DFT results

| crystal | space group | system | functional | result |
|---|---|---|---|---|
| HfTaS₂Se₂ | Cm | - | r²SCAN+rVV10 | average nearest-neighbor distance around S (CN = 3) 2.505 Å |
| HfTaTeSSe₂ | Pm | 1 + 1 superlattice | r²SCAN+rVV10 | average nearest-neighbor distance around S (CN = 3) 2.523 Å; average nearest-neighbor distance around Te (CN = 3) 2.823 Å |